DFT results

Task: estimate the transition-state theory on ωB97M-V//r²SCAN+rVV10 result for bis(tert-butylimido)bis(dimethylamido)molybdenum adsorbed on a full inhibitor layer of bis(dimethylamino)dimethylsilane (bound by SiMe2(NMe2)2 + H* → SiC4H12N* + C2H7N; 2.1 per nm²) on amorphous SiO2 with 4.1 OH per nm² (1.45 nm² cell, gas at 10 Pa) (remark: not checked against measurements; one patch of a glass that a learned potential made; the slab has a lower form; with estimated vibrations).
Answer: lg θ$_{eq}$ for molecular adsorption at 250 °C, with no reactions considered -8.1